r²SCAN gives CrSbS₃ (Pnma) a conduction-band effective mass of 1.21 m_e.

r²SCAN predicts that WMoTe4 (P-6m2) has a conduction-band effective mass of 0.51 m_e.